DFT results

Calculations on Cl on O's site next to Si on Zr's site in monoclinic ZrO2 [P21/c] (charge 0, spin 1/2, on the O site with 3 Zr at a mean 2.09 Å, about C1 symmetry, nucleus: Zr with 6 O at 2.11 to 2.30 Å and 1 Cl at 2.54 Å, with the most spin) with DD-PBE0 on HSE06 geometries (remark: not checked against measurements; this charge is never the stable one) yield a ⁹¹Zr quadrupole coupling constant C$_Q$ of -24.2 MHz.